Computed values

the gas-phase protolysis TaH3Cp2 + HCl → TaH2Cp2Cl + H2 was studied in ωB97X-D3(BJ), where its new Ta–Cl bond length in the first product equals 2.49 Å, its first-product Mayer bond order for the newly created Ta–Cl bond equals 0.84, its partial atomic charge (Hirshfeld) on Ta in product 1 equals 0.35 e, its distance between the two newly bonded H atoms in the second product equals 0.76 Å and its bond order (Mayer) of the H-H bond created in the second product equals 1.00.